Calculated properties

| compound | symmetry | functional | result |
|---|---|---|---|
| KTaS$_{3}$ | No. 36 | a fit to the RPA's screening (on r²SCAN's bands) | reciprocal screening length 1.22 Å⁻¹ |
| TiNF | No. 109 | HSE06 | calculated electronic band gap 3.12 eV |
| CsCrF$_{3}$ | No. 127 | PBE | calculated electronic band gap 1.67 eV |
| Ba2Bi3 | Immm | PBE | mass per unit volume 7.53 g/cc; cohesive energy per atom 3.06 eV per atom; N(E$_{F}$) 0.49 per eV per atom |
| half-Heusler VFeSb | - | r2SCAN | mass per unit volume 7.56 g/cc; cohesive energy per atom 4.09 eV per atom; N(E$_{F}$) 0.22 per eV per atom |
| GdScO$_{3}$ | No. 62 | r2SCAN | calculated smallest valence-to-conduction band separation at the same k-point 4.62 eV |
| Li$_{2}$ZrP$_{2}$ | No. 164 | r²SCAN+rVV10 | ΔH$_{f}$ -1.08 eV per atom |
| MgTiVB6 | P-6m2 | PBE | mass per unit volume 4.07 g/cc; energy relative to competing phases 32 meV/atom; cohesive energy per atom 6.13 eV per atom; N(E$_{F}$) 0.28 per eV per atom |